{"formula": "MgZnCd₂S₃Se", "sg": "Cm, #8", "xc": "r²SCAN", "average nearest-neighbor distance around Cd (CN = 4) [Å]": 2.556, "average nearest-neighbor distance around Zn (CN = 4) [Å]": 2.404}
{"formula": "Zn3Cd2In2S8", "sg": "F222", "xc": "r²SCAN", "average nearest-neighbor distance around Cd (CN = 4) [Å]": 2.530}
{"formula": "ZnCd₄S₃Te₂", "sg": "P1, #1", "xc": "r²SCAN", "average nearest-neighbor distance around Cd (CN = 4) [Å]": 2.674}
{"formula": "CdHgSe2", "sg": "Cm", "xc": "r²SCAN", "average nearest-neighbor distance around Cd (CN = 4) [Å]": 2.658, "average nearest-neighbor distance around Hg (CN = 4) [Å]": 2.677}
{"formula": "MgZn₃CdTe₅", "sg": "P1, #1", "xc": "GGA-PBEsol", "average nearest-neighbor distance around Cd (CN = 4) [Å]": 2.802}
{"formula": "Zn4CdS2Te3", "sg": "Cm", "xc": "HSE", "average nearest-neighbor distance around Cd (CN = 4) [Å]": 2.638, "average nearest-neighbor distance around Zn (CN = 4) [Å]": 2.564}
{"formula": "ZnCd₂O₃", "sg": "Cmc2₁, #36", "xc": "r²SCAN", "average nearest-neighbor distance around Cd (CN = 4) [Å]": 2.203}
{"formula": "MgZn2CdS2Se2", "sg": "Pm", "xc": "r²SCAN", "average nearest-neighbor distance around Cd (CN = 4) [Å]": 2.566, "average nearest-neighbor distance around Zn (CN = 4) [Å]": 2.414}
{"formula": "Mg₂ZnCdPt₂O₈", "sg": "Imm2, #44", "xc": "r²SCAN", "average nearest-neighbor distance around Cd (CN = 4) [Å]": 2.135}
{"formula": "Cd₂Hg₃SSeTe₃", "sg": "Cm, #8", "xc": "r²SCAN", "average nearest-neighbor distance around Cd (CN = 4) [Å]": 2.727, "average nearest-neighbor distance around Hg (CN = 4) [Å]": 2.773}
{"formula": "Cd₂Hg₂SSe₃", "sg": "Pm, #6", "xc": "r²SCAN", "average nearest-neighbor distance around Cd (CN = 4) [Å]": 2.627, "average nearest-neighbor distance around Hg (CN = 4) [Å]": 2.653}
{"formula": "Be3CdSe2Te2", "sg": "Fmm2", "xc": "r²SCAN", "average nearest-neighbor distance around Cd (CN = 4) [Å]": 2.686}